Calculated properties

Within DFT (r2SCAN), an O atom (bonded to 2 In, 1 Ga and 1 Zn; 3.27 Å from the defect) at an O vacancy (charge 0; the missing O was bonded to 2 In and 1 Zn; nearest metals In at 1.8 Å, In at 1.8 Å, Zn at 2.9 Å, Zn at 3.4 Å and Ga at 3.6 Å) in glassy InGaZnO4 (remark: not checked against measurements; a learned potential made the glass; with the core hole its sign may differ) is found to have an O 1s binding energy shift without final-state effects, relative to the O average in the defect-free film of -0.06 eV and an initial-state O 1s core-level binding energy shift relative to the same atom in the defect-free structure of -0.36 eV.